First-principles data

- CdTe [P63/mmc]: DFT-PBE (remark: doubtful) density of electronic states g(E) within roughly 0.2 eV on either side of the Fermi level 0.208 states/eV per atom
- fcc lutetium: DFT-PBE density of electronic states g(E) within roughly 0.2 eV on either side of the Fermi level 1.543 states/eV per atom, average v_F 3.389 10⁵ m/s, modulus of rigidity (Hill average) 26.28 GPa, isotropic Young's modulus in the Voigt–Reuss–Hill (VRH) scheme 65.64 GPa, c11 69.50 GPa, c12 30.59 GPa; vs measured: Lu (hcp, P63/mmc): shear modulus = 27.2 GPa (300 K), Young's modulus = 68.6 GPa (298 K)
- SSeZr [P-3m1, #164]: PBE+D3(BJ) (remark: doubtful) density of electronic states g(E) within roughly 0.2 eV on either side of the Fermi level 0.225 states/eV per atom
- Ti2HfMoC4 [C2/m], -2.4% uniaxial strain along [010]: DFT (LDA) density of electronic states g(E) within roughly 0.2 eV on either side of the Fermi level 0.344 states/eV per atom, strain energy 9.457 meV/atom, σ_uniaxial (tensile > 0) -12.23 GPa
- ordered Nb0.8Ta0.2N [I4/mmm, #139]: DFT (LDA) density of electronic states g(E) within roughly 0.2 eV on either side of the Fermi level 0.497 states/eV per atom
- MnP-type PtGe [Pnma], +0.5% biaxial strain in the (001) plane: DFT-PBEsol density of electronic states g(E) within roughly 0.2 eV on either side of the Fermi level 0.250 states/eV per atom, strain energy 0.567 meV/atom, mean in-plane normal stress in the tension-positive convention 1.158 GPa
- NiSi2Ti [Pmn21, #31]: DFT-PBE density of electronic states g(E) within roughly 0.2 eV on either side of the Fermi level 0.379 states/eV per atom
- CLi6Se [P-6m2, #187], pressurized to 12 GPa: DFT-PBEsol density of electronic states g(E) within roughly 0.2 eV on either side of the Fermi level 0.104 states/eV per atom
- C2Ge2PbSi3 [P3m1, #156], pressurized to 2 GPa: GFN1-xTB (tight binding) (remark: doubtful: the k-mesh, or the interpolation on it, may be too coarse) density of electronic states g(E) within roughly 0.2 eV on either side of the Fermi level 0.205 states/eV per atom
- Co2Mn2N [P4/mmm, #123], (110) in-plane biaxial strain of +1%: WC density of electronic states g(E) within roughly 0.2 eV on either side of the Fermi level 1.308 states/eV per atom, spin polarization near the Fermi level 2.60 %, largest local spin magnetic moment μ_spin 1.787 Bohr magnetons
- S8TaV [P422, #89], in the TaNbS8 lattice: DFT-PBE (remark: doubtful) density of electronic states g(E) within roughly 0.2 eV on either side of the Fermi level 0.327 states/eV per atom, largest local spin magnetic moment μ_spin 0.254 Bohr magnetons
- BrSbSn [P3m1, #156]: TPSS density of electronic states g(E) within roughly 0.2 eV on either side of the Fermi level 0.272 states/eV per atom, average v_F 3.009 10⁵ m/s